[GGA-PBE] IO4Tl [#216] (remark: doubtful): electron effective mass = 1.46 m_e